Calculated properties

Q: What does r2SCAN give for a (10-10) film of TaPd3 (about 14 Å thick ({10-10} on the underlying hexagonal axes), with Pt for the outermost Pd)?
A: The workfunction is 5.09 eV.